Calculated properties

With DFT-HSE06, we obtain for La3ThW6O24 (P1) a ΔEf of -2.68 eV atom⁻¹. Calculations on stannite Cu2HgGeTe4 (I-42m) with DFT-r2SCAN yield a ΔEf of -0.15 eV atom⁻¹.